DFT results

crystal; symmetry; case; method; result
Hf2Ti3C4; #12; (3 1 -2) surface; r²SCAN; surface energy 1.9 J m⁻²
Hf2CuGa3; #166; -; r²SCAN; "calculated density 10.90 g/cm3; signed distance to the hull of all other phases (positive above) 40 meV atom⁻¹; cohesive energy 4.64 eV atom⁻¹; total DOS at the Fermi energy 0.51 per eV per atom"